harmonic phonons (r2SCAN+U, with PBEsol+U's Born charges) gives SrMn2O3 (Immm) a softest zone-centre optic mode frequency (r²SCAN+U, negative when imaginary) of 94 cm^-1, a r2SCAN+U maximum zone-center phonon frequency without the nonanalytic correction of 556 cm^-1, a r2SCAN+U frequency of the lowest cell-doubling zone-boundary phonon (imaginary modes listed as negative) of 60 cm^-1, a largest imaginary phonon frequency (r2SCAN+U, reported as negative, 0 if none) of 0 cm^-1, a maximum phonon frequency (r2SCAN+U) of 620 cm^-1 and a centroid of the r2SCAN+U phonon DOS of 262 cm^-1.
phonons alone in r2SCAN, at 300 K gives BeHf3B5 (P-62m) an electron λ_mfp (300 K, r2SCAN) of 19.1 nm.
r2SCAN+rVV10 gives Al3GaSb4 (I-42m) a formation energy from the elements of -0.23 eV/atom.
r²SCAN predicts that the (111) face of GaCu3S4 (I-42m) has a surface energy σ of 0.63 J m-2.